r2SCAN with semicore states run on InGaZnO4 (amorphous, low density, 5.53 g/cm³), O atom (bonded to 1 Ga and 3 Zn at 1.90 to 2.08 Å), defect-free, quenched sample 3 (remark: such values missed their lab check; a learned potential made the glass) finished: ¹⁷O quadrupole coupling constant (C_Q) = 1.68 MHz